compound; system; functional; Wiberg bond index (WBI) for the Ti-O bond to the departing group; IAO-derived charge of the titanium center [e]; net atomic charge of the leaving O from IAO population analysis [e]; Wiberg bond index (WBI) for the incipient Ti–O bond
first transition state in the aqueous cleavage of the Ti-O bond of Ti(OH)3-OTi(OH)3 (a cluster model of TiO2) by NH2OH (by its O); "3 further explicit waters, etchant at 1 mol/L, a path on which the metal first binds the new group; at this point: Ti-O forms and H transfer"; ωB97M-V/SMD//B3LYP-D4; 1.18; 1.47; -0.78; 0.12